PET-MAD-S 1.6+D3(BJ) (machine-learned potential) gives Na3LiH4 (space group Pm-3m) (remark: doubtful: the cell and its end members may not have kept one structure) an excess enthalpy over a mechanical mixture of Fm3̄m NaH and Fm3̄m LiH of 42.99 meV/atom.